ZrN (Fm-3m), under a constant hydrostatic pressure of 4 GPa, in shear on (110) along [1-10], other stresses relaxed, stress and strain counted from the hydrostatic state by r²SCAN (remark: past the first instability in r2SCAN) => shortest Zr-N distance (among the unstrained crystal's neighbours, at the highest stress) 2.15 Å, longest Zr-N distance (among the unstrained crystal's neighbours, at the highest stress) 2.61 Å